r2SCAN+U run on monoclinic CeCd2MnO6 (cerium cadmium manganese oxide) (P21/c, monoclinic) finished: effective mass of electrons = 12.00 m₀
r2SCAN+U+rVV10 run on NiPt(NH3)4(C2O4)2·4H2O (I222) finished: effective mass of electrons = 23.00 m₀
DFT (r2SCAN) run on monoclinic K3Y2BiO6 (potassium yttrium bismuth oxide) (C2/m, monoclinic) finished: effective mass of electrons = 4.40 m₀
r2SCAN+rVV10 run on hcp Ar finished: effective mass of electrons = 0.55 m₀ [experiment: Ar (solid, Fm-3m): electron mass = 0.5 m_e (from Wannier series of Xe impurity, impurity exciton spectra)]
DFT (r2SCAN) run on Sr2IrNbO6 (Fm-3m) finished: effective mass of electrons = 0.42 m₀
r2SCAN+U run on tetragonal ZnNiTiO4 (zinc nickel titanium oxide) (P4122, tetragonal) finished: effective mass of electrons = 2.10 m₀
DFT (r2SCAN) run on Na4BaO3 (Cc) finished: effective mass of electrons = 0.41 m₀
r2SCAN+rVV10 run on triclinic Cd(C4H3N2Cl)2(SCN)2 (P-1, triclinic) finished: effective mass of electrons = 3.30 m₀
r2SCAN+rVV10 run on monoclinic La2PdS3 (lanthanum palladium sulfide) (C2/c, monoclinic) finished: effective mass of electrons = 0.34 m₀
r2SCAN+rVV10 run on Re2O5(SO4)2 (Pbcm) finished: effective mass of electrons = 5.50 m₀
DFT (r2SCAN) run on AgCuPu2O8 (P-1) finished: effective mass of electrons = 4.90 m₀
DFT (r2SCAN) run on tetragonal Mg30CdZnO32 (magnesium cadmium zinc oxide) (P4/mmm, tetragonal) finished: effective mass of electrons = 0.39 m₀
r2SCAN+rVV10 run on alpha-PtI4 finished: effective mass of electrons = 3.00 m₀
DFT (r2SCAN) run on orthorhombic Pa2VO6 (protactinium vanadium oxide) (Pnnm, orthorhombic) finished: effective mass of electrons = 19.00 m₀
r2SCAN+U run on trigonal NaMgNiAtO6 (P312, trigonal) finished: effective mass of electrons = 0.88 m₀
DFT (r2SCAN) run on Y3Mg2CrS8 (R-3m) finished: effective mass of electrons = 1.00 m₀